Computed values

[HSE06@PBE] lutetium tantalum niobium oxide (Lu2TaNbO8) [Immm], +2.4% uniaxial strain along [001]: calculated band gap = 4.4 eV
[HSE06] Cs2SiSe3 [C2/m], +5.4% shear strain between [001] and [010]: calculated smallest direct gap = 3.247 eV